First-principles data

With DFT-PBE, we obtain for Hg2CuSn (Fm-3m) (in the Rh2CuSn lattice) a calculated bandgap of 0.00 eV.